formula; system; functional; remark; result
OH-terminated a-SiO2, 4.1 OH/nm²; "etch step (*O)SiF3 + HCl(g) → *OH + SiClF3(g) (HCl breaking the last Si-O back bond; once the site has reacted with 2 HF), starting geometry around one Si atom: Si-F bonds of 1.56, 1.57 and 1.57 Å, Si-O bond of 1.60 Å, in a cell of 1.45 nm²"; HSE06-D3(BJ)//r²SCAN+rVV10; "r2SCAN+rVV10 missed its lab check on barriers; one patch of a glass that a learned potential made; one site of one small amorphous model; the surface is metastable, as it has a lower form"; "Ea from the adsorbed state 1.34 eV; saddle-point energy relative to the separated reactants 0.93 eV; barrier for the reverse step, starting from the adsorbed products 0.85 eV"
β-Si3N4(0001) with 6.0 NH2 and 6.0 NH per nm²; etch step (*N)2(*NH)Si(OH) + HF(g) → (*N)2SiF(OH)···*NH2 (HF adding across the Si-N back bond (to *NH)), 1.50 nm² cell; rev-vdW-DF2//r²SCAN+rVV10; "r2SCAN+rVV10 missed its lab check on barriers; a higher saddle may lie on the way"; "Ea (from the adsorbed state) 1.27 eV; saddle-point energy relative to the separated-reactant asymptote 0.58 eV; reverse barrier 0.18 eV"
H-terminated Si(110) (one H per top-layer Si atom); reaction Si-H* + SiHCl3 → Si-Cl* + SiH2Cl2, surface cell area 1.25 nm²; optB88-vdW//r²SCAN+rVV10; r2SCAN+rVV10 missed its lab check on barriers; "activation barrier relative to the adsorbed state 1.84 eV; ΔE‡ relative to the separated reactants 1.43 eV"
otherwise H-covered Si0.5Ge0.5(001)-2×1; reaction Cl* + H* → HCl(g) (recombinative desorption) at neighbouring atoms of two dimers in one row (Si-Cl and Si-H), 2.46 nm² cell; RPBE//r²SCAN+rVV10; "r2SCAN+rVV10 missed its lab check on barriers; one random arrangement of the alloy"; "activation energy barrier (Ea) 2.78 eV; ΔE‡_rev (adsorbed products) -0.04 eV; maximum uphill energy along the full pathway through desorption, from any state to any later one 2.81 eV"